DFT results

interstitial H near the interface of SiO2 on Si0.5Ge0.5(001) strained to Si, 4.0 Å into the Si0.5Ge0.5 from interface 2, bonded to 2 Si at charge +1, bonded to 1 Si at charge -1 by TASK (remark: one site in one model; shallow levels aren't counted; its depth differs with its charge) -> stable charge with the Fermi level at the VBM of Si0.5Ge0.5 1 e, stable charge with the Fermi level at the CBM of Si0.5Ge0.5 -1 e